DFT results

At the GGA-PBEsol level, RuCo4Ga3 (space group P4/mmm) (remark: doubtful) shows a net spin moment of 0.13 μB per atom.

Measurements on Al2Si2O7 (metakaolinite) find a density of 2.6 g/cm³ (298 K). According to r²SCAN, Al2Si2O7 (space group P2_1/c, monoclinic) has a crystal density of 3.226 g/cc, an average nearest-neighbour interatomic distance of 1.643 Å, a cell parameter a of 4.738 Å, a lattice parameter b of 9.296 Å, a c-axis length of 5.343 Å and a β (conventional cell) of 103.7 deg.